1. cubic rubidium magnesium chloride, biaxially strained by +1% in the (110) plane: HSE06 lowest optical phonon frequency at Γ (imaginary shown as negative) 61.90 cm^-1